Simulation summary

Crystal	System	Method	Remark	Energy with the perovskite phase taken as zero [meV per formula unit]
NdScO3 in its ilmenite form	at zero stress	HSE06 on r²SCAN+rVV10 geometries	not checked against measurements; the ilmenite-type cell's phonons weren't tested	506.1
CaTiO3 in its ilmenite form	at zero stress	r²SCAN+rVV10	not checked against measurements; the ilmenite-type cell's phonons weren't tested	295.0